{"formula": "C_i near the nitrided SiO2/4H-SiC(11-20) interface", "case": "2.3 Å into the 4H-SiC from interface 2, bonded to 1 C + 1 N + 1 Si at charge +2, bonded to 4 Si at charge -1, Fermi level at the VBM of 4H-SiC, against graphite", "xc": "HSE", "remark": "one site in one model; the defect moves or rebonds away from this site; its depth differs with its charge; not checked against measurements", "formation energy of the -1 charge state [eV]": 7.34}
{"formula": "Ge on Si's site near the interface of SiO2 on Si0.75Ge0.25(110) strained to Si", "case": "1.1 Å into the amorphous SiO2 from interface 1, at a site bonded to 4 O, Fermi level at the VBM of Si0.75Ge0.25, against Ge and Si", "xc": "HISS", "remark": "one site in one model; not checked against measurements", "formation energy of the 0 charge state [eV]": 4.00}
{"formula": "Rh(100) with adsorbed CHCC(O)CHCHCC", "xc": "optB88-vdW//rev-vdW-DF2", "remark": "the same calculation in rev-vdW-DF2 missed its lab check", "ΔE_form with CH4, H2O and H2 gases as the energy reference [eV]": 7.51}
{"formula": "SiClF* on Si-terminated HfSi(210) (cell axes b < c < a)", "xc": "r2SCAN+rVV10//rev-vdW-DF2", "remark": "the same calculation in rev-vdW-DF2 missed its lab check", "ΔE_form (ref. HF(g), SiH4(g), HCl(g), H2(g)) [eV]": -2.98}
{"formula": "Al(N(CH3)2)(EtCp) adsorbed on Al/Ru-terminated RuAl(110)", "xc": "optB88-vdW//rev-vdW-DF2", "remark": "the same calculation in rev-vdW-DF2 missed its lab check; an adsorbate's ring lies on the surface, and has nearly left its metal; some starts fell apart, so it may be short-lived", "formation energy relative to Al(s), CH4(g), NH3(g) and H2(g) [eV]": 5.36}
{"formula": "CH2OH/Ir(111) with 1.9 EtCp nm⁻² preadsorbed", "case": "slab area 1.61 × 10⁻¹⁴ cm² per cell", "xc": "optB88-vdW//rev-vdW-DF2", "remark": "the same calculation in rev-vdW-DF2 missed its lab check on clean surfaces", "ΔE_form with CH4, H2O and H2 gases as the energy reference [eV]": 0.89}
{"formula": "CF3C(O)CC(CF3)O on the Al/Cu-terminated η2-CuAl(001) surface, with a the longest and b the shortest cell axis", "xc": "rev-vdW-DF2", "remark": "this method missed its lab check", "ΔE_form (ref. H2O(g), CH4(g), HF(g), H2(g)) [eV]": 7.58}
{"formula": "CHNH adsorbed on Al-terminated D023-ZrAl3(110)", "xc": "rev-vdW-DF2", "remark": "this method missed its lab check", "ΔE_form with CH4, NH3 and H2 gases as the energy reference [eV]": 0.92}
{"formula": "interstitial H near the interface of SiO2 on Si(001)", "case": "1.2 Å into the Si from interface 1, bonded to 2 Si at charge +1, bonded to 1 Si at charge -1, Fermi level at the VBM of Si, against H2 molecules", "xc": "HSE", "remark": "one site in one model; not checked against measurements", "formation energy of the +1 charge state [eV]": 0.47, "formation energy of the 0 charge state [eV]": 1.25, "formation energy of the -1 charge state [eV]": 1.90}
{"formula": "cyclo[C(CHCH2)CHCHCHCH] adsorbed on Ni-terminated δ-Ni2Si(100) (axes b < a < c) precovered with 15.3 Si per nm²", "case": "1.05 nm² cell", "xc": "rev-vdW-DF2", "remark": "this method missed its lab check on clean surfaces", "ΔE_f [CH4(g)/H2(g) reference] [eV]": 7.08, "weakening of adsorption relative to the clean surface (positive if weaker) [eV]": 1.06}
{"formula": "CH3CH2O on CO-precovered Ru(0001) (9.8 CO/nm²)", "case": "slab area 1.02 × 10⁻¹⁴ cm² per cell", "xc": "RPBE//rev-vdW-DF2", "remark": "the same calculation in rev-vdW-DF2 missed its lab check on clean surfaces", "ΔE_form with CH4, H2O and H2 gases as the energy reference [eV]": 2.53, "weakening of adsorption relative to the clean surface (positive if weaker) [eV]": 0.69}
{"formula": "Al(N(CH3)2)Cp adsorbed on Al-terminated NiAl(100)", "xc": "optB88-vdW//rev-vdW-DF2", "remark": "the same calculation in rev-vdW-DF2 missed its lab check; an adsorbate's ring lies on the surface, and has nearly left its metal", "formation energy relative to Al(s), CH4(g), NH3(g) and H2(g) [eV]": 4.10}
{"formula": "Al(C2H5)(hfac) adsorbed on Al/Cu-terminated θ-CuAl2(101)", "case": "hfac: hexafluoroacetylacetonate", "xc": "RPBE//rev-vdW-DF2", "remark": "the same calculation in rev-vdW-DF2 missed its lab check", "formation energy relative to Al(s), CH4(g), H2O(g), HF(g) and H2(g) [eV]": 11.17}
{"formula": "SiHCl2 adsorbed on Ni/Si-terminated NiSi(111) precovered with 1.3 iPr-amd per nm²", "case": "1.54 nm² cell, iPr-amd: N,N'-diisopropylacetamidinate", "xc": "RPBE//rev-vdW-DF2", "remark": "the same calculation in rev-vdW-DF2 missed its lab check on clean surfaces", "ΔE_form with HCl, SiH4 and H2 gases as the energy reference [eV]": -1.24}
{"formula": "interstitial O near a-SiO2 on a-InGaZnO4, model 2", "case": "1.9 Å into a-SiO2 from interface 2, q = +1: 1 O neighbors, q = -2: 1 In + 1 Si neighbors, E_F = E_VBM(a-InGaZnO4), O2 molecule reference", "xc": "r²SCAN", "remark": "one site in one model; includes a wider rearrangement of the stack; the defect moves or rebonds away from this site; not converged with the cell's size; not checked against measurements", "formation energy of the -1 charge state [eV]": 2.29, "formation energy of the -2 charge state [eV]": 2.65}
{"formula": "Ta(CH3)3Cl adsorbed on Al-terminated Al3Ta(110) precovered with 2.9 C2H5 per nm²", "case": "1.4 nm² cell", "xc": "rev-vdW-DF2", "remark": "this method missed its lab check on clean surfaces", "formation energy relative to Ta(s), CH4(g), HCl(g) and H2(g) [eV]": 0.35, "weakening of adsorption relative to the clean surface (positive if weaker) [eV]": 0.23}
{"formula": "an O vacancy near the interface of HfO2/SiO2 on Si(001)", "case": "1.7 Å into the amorphous SiO2 from interface 3, the second interface of SiO2 with HfO2, at a site bonded to 2 Si, Fermi level at the VBM of Si, against O2 molecules", "xc": "HISS", "remark": "one site in one model; not converged with the cell's size; not checked against measurements", "formation energy of the +2 charge state [eV]": 5.83}
{"formula": "SiH3SiH2 adsorbed on Si-terminated C54-TiSi2(111) precovered with 5.9 I per nm²", "case": "1.36 nm² cell", "xc": "optB88-vdW//rev-vdW-DF2", "remark": "the same calculation in rev-vdW-DF2 missed its lab check on clean surfaces; the layer rearranges into a higher form than its reference, and a lower one may exist; the layer has a lower arrangement that the search missed", "ΔE_f [SiH4(g)/H2(g) reference] [eV]": -0.27, "weakening of adsorption relative to the clean surface (positive if weaker) [eV]": 0.21}
{"formula": "Ni adatom on Si-terminated NiSi2(111) at an Si precoverage of 7.8 nm⁻²", "case": "slab area 1.15 × 10⁻¹⁴ cm² per cell", "xc": "optB88-vdW//rev-vdW-DF2", "remark": "the same calculation in rev-vdW-DF2 missed its lab check on clean surfaces", "ΔE_form vs. Ni(s) [eV]": -0.27, "weakening of adsorption relative to the clean surface (positive if weaker) [eV]": -0.04}
{"formula": "Hf-on-Zn substitutional defect near the amorphous HfO2/amorphous InGaZn4O7 heterointerface", "case": "2.1 Å into the amorphous InGaZn4O7 from interface 1, at a site bonded to 4 O, Fermi level at the VBM of amorphous InGaZn4O7, against hcp Hf and hcp Zn", "xc": "HSE", "remark": "one site in one model; not converged with the cell's size; a hybrid's energy for a metal is a doubtful reference; not checked against measurements", "formation energy of the +2 charge state [eV]": -10.74}
{"formula": "O interstitial near the SiO2/GaN(1-100) interface", "case": "0.5 Å into the amorphous SiO2 from interface 1, bonded to 2 Si at charge 0, bonded to 2 Si at charge -2, Fermi level at the VBM of GaN, against O2 molecules", "xc": "r²SCAN", "remark": "one site in one model; the defect moves or rebonds away from this site; not converged with the cell's size; not checked against measurements", "formation energy of the -2 charge state [eV]": 3.04}
{"formula": "SiCl2F on the Si/Ti-terminated (0001) surface of Ti5Si3", "xc": "rev-vdW-DF2", "remark": "this method missed its lab check; the program warned about an electronic state", "ΔE_form (ref. HF(g), SiH4(g), HCl(g), H2(g)) [eV]": -5.20}
{"formula": "oxygen vacancy (V_O) in amorphous indium silicon zinc oxide with In:Si:Zn = 3:1:2", "case": "mean across sites, E_F at CBM, reservoir ½O2", "xc": "r²SCAN", "remark": "a learned potential made the glass; not checked against measurements", "energy required to form the defect in charge state +2 [eV]": 2.82}
{"formula": "PtO(MeCp) adsorbed on Pt(111)", "xc": "r2SCAN+rVV10//rev-vdW-DF2", "remark": "the same calculation in rev-vdW-DF2 missed its lab check; an adsorbate's ring lies on the surface, and has nearly left its metal", "formation energy relative to Pt(s), CH4(g), H2O(g) and H2(g) [eV]": 7.22}